Calculated properties

formula; symmetry; case; functional; remark; substitution energy [eV]
Ti3Al; P63/mmc; Ir substituting for Ti, 1 in 18; PET-OMAD-S+D3(BJ) (machine-learned potential); -; -1.09
BaSnO₃; Imma; Na atom occupying a Ba lattice site, 1 out of 6; r²SCAN; doubtful; 5.36
Ag2GeS3; Cm; Pb substituting for Ag, 1 in 12; r2SCAN+rVV10+SOC; doubtful: it includes the strain energy of another functional's geometry; 0.57
BaPt2Cd4; P42/mnm; Li substituting for Cd, 1 in 16; PBEsol; -; -0.09
LaCoAl₆; P4/mmm; Ga atom occupying an Al lattice site (5-fold site), 1 out of 24; SCAN+rVV10; doubtful: it includes the strain energy of another functional's geometry; -0.61
alpha-WC; -; In atom occupying a W lattice site, 1 out of 18; PET-OMAD-S (machine-learned potential); -; 5.00
YB₄; P4/mbm; Cd atom occupying an Y lattice site, 1 out of 8; LDA; doubtful: it includes the strain energy of another functional's geometry; 5.18
TiNb₃Co₈; P3m1; Zr atom occupying a Nb lattice site (next to 12 Co and 4 Nb), 1 out of 9; PBEsol; -; -0.35
Hf₃Te₂; I4/mmm; Cu atom occupying a Hf lattice site (13-fold site), 1 out of 15; r2SCAN+rVV10; -; 1.68
stannite Cu₂HgSnTe₄; -; Ru atom occupying a Cu lattice site, 1 out of 8; HSE06; doubtful: it includes the strain energy of another functional's geometry; 2.25
Ru₂Co; P3̄m1; Pd atom occupying a Ru lattice site, 1 out of 18; HSE06; doubtful; 0.07
L12 Pt₃Ag; Pm3̄m; Re atom occupying a Pt lattice site, 1 out of 24; HSE06; doubtful; 0.71
Hg₃Se₂Te; Cc; Sb atom occupying a Te lattice site, 1 out of 6; PBEsol; -; 0.91
Nb₂TiSe₆; -; As atom occupying a Se lattice site (next to 1 Nb and 2 Ti) in a sheet, 1 out of 18; PBEsol; doubtful; 1.36
HfGeSi₂O₈; Cmm2; S atom occupying an O lattice site (next to 1 Ge, 1 Hf and 1 Si), 1 out of 16; SevenNet-l3i5+D3(BJ) (machine-learned potential); -; 4.52
TiCo₃; C2/m; Hf atom occupying a Ti lattice site (site 1 of 2), 1 out of 9; PBEsol; -; 0.33
SrPdAgGe₂; I4̄m2; Zn atom occupying a Pd lattice site, 1 out of 5; PET-OMat-S (machine-learned potential); -; 0.53
kawazulite (Bi₂Te₂Se); -; Sc atom occupying a Bi lattice site, 1 out of 14; MACE-MPA-0 (machine-learned potential); doubtful: it includes the strain energy of another functional's geometry; -2.51
Ca₂Al₂O₅; Ima2; Pd atom occupying an Al lattice site (4-fold site), 1 out of 8; HSE06; doubtful: it includes the strain energy of another functional's geometry; 8.85
Cu2CdSnTe4; I-42m; Si substituting for Cd, 1 in 4; r2SCAN+D3(BJ); doubtful; 2.08
CaCu2O3; Pmmn; Bi substituting for Ca, 1 in 8; OFR2; doubtful: it includes the strain energy of another functional's geometry; 4.21
Ge₄SeTe₃; Cm; Sb atom occupying a Te lattice site (site 2 of 2), 1 out of 9; PET-OMAD-S (machine-learned potential); -; 0.51
In₂GaAlSb₄; P4̄m2; Tl atom occupying an In lattice site (site 2 of 3), 1 out of 8; LDA; doubtful: it includes the strain energy of another functional's geometry; 0.55
TiIrCoSi; F4̄3m; Ge atom occupying a Si lattice site, 1 out of 8; HSE06; "not the ground state; doubtful: it includes the strain energy of another functional's geometry"; 0.66
Hf5C4N; C2/m; Mo substituting for Hf (site 1 of 3), 1 in 15; LDA; doubtful: it includes the strain energy of another functional's geometry; 2.78
MgZrPtPd; F-43m; In substituting for Mg, 1 in 8; PBEsol; -; 0.17
VTaC₂; P3; Mo atom occupying a Ta lattice site (site 3 of 3), 1 out of 9; PBEsol; -; 0.45
CsCl-type PdAl; -; Bi atom occupying an Al lattice site, 1 out of 16; r²SCAN; -; 2.90
Cu₂Te₂O₅Cl₂; P4̄; S atom occupying a Cl lattice site, 1 out of 8; r²SCAN; not the ground state; 2.46
Cd3HgTe4; Amm2; As substituting for Te (next to 4 Cd), 1 in 16; r²SCAN; doubtful; 1.50
MgAlB₄; P6/mmm; Sn atom occupying an Al lattice site, 1 out of 4; r²SCAN; doubtful; 3.87
Ba₄Ca₅; I4/mmm; Y atom occupying a Ba lattice site, 1 out of 12; r²SCAN; -; 0.72